Calculated properties

α-cristobalite SiO₂(101) at a hydroxyl coverage of 4.9 nm⁻² (one OH per silanol Si), reaction O-SiH2(NHtBu)* + H2O2 → O-SiH(NHtBu)(OH)* + H2O (oxidant's insertion; following O-H* + SiH2(NHtBu)2 → O-SiH2(NHtBu)* + tBuNH2; the grafted Si is bonded to one O of the surface), 1.63 nm² supercell by HSE06-D3(BJ)//r2SCAN+rVV10 with a ωB97M-V cluster correction (remark: not checked against measurements) → E(pre-reaction complex) − E(surface) − E(gas-phase reactant) -0.73 eV, ΔE from infinitely separated reactants to infinitely separated products -4.80 eV, ΔE_rxn from separated reactants to products still adsorbed on the surface -5.53 eV, E_des of the gas-phase product 0.74 eV
Ge(100)-(2×1):H with one H on each dimer atom, etch step I(g) → I (on its neighbour Ge), with the surface's Ge-Ge (the named bond) parted, and Ge-H formed (the first reaction of I• near the Ge-Ge dimer bond of (*Ge)2(*GeH)GeI), 1.28 nm² surface cell by RPBE//r2SCAN+rVV10 (remark: not checked against measurements; the radical is already chemically bound; without the halogen atom's spin-orbit coupling) → E_ads of the reactant prior to reaction (more negative = stronger binding) -0.42 eV
NH₂/NH-terminated a-Si₃N₄ (4.3 NH₂ nm⁻², 4.3 NH nm⁻²), etch step (*N)SiF3 + HF(g) → *NH + SiF4(g) (HF breaking the last Si-N back bond; once the site has reacted with 2 HF), surface Si with pre-reaction bonds to F of 1.58, 1.58 and 1.58 Å and to N of 1.67 Å, of which the 1.67 Å one breaks, lateral cell area 1.16 nm² by rev-vdW-DF2//r2SCAN+rVV10 (remark: not checked against measurements; one patch of a glass that a learned potential made; one site of one small amorphous model; the surface is metastable, as it has a lower form) → E_ads = E(surface + reactant) − E(surface) − E(reactant) -0.80 eV
H-terminated Si(100)-(2×1) with one H per dimer atom, reaction Si-H* + Sn(iPr)(NMe2)3 → Si-Sn(iPr)(NMe2)2* + HNMe2 (ligand exchange on a hydrogen-ended surface), 1.18 nm² supercell by r2SCAN+rVV10 (remark: not checked against measurements) → E(pre-reaction complex) − E(surface) − E(gas-phase reactant) -0.67 eV, ΔE from infinitely separated reactants to infinitely separated products -0.88 eV, net energy change from isolated reactants to isolated products at the most favorable site examined -1.12 eV, ΔE_rxn from separated reactants to products still adsorbed on the surface -0.62 eV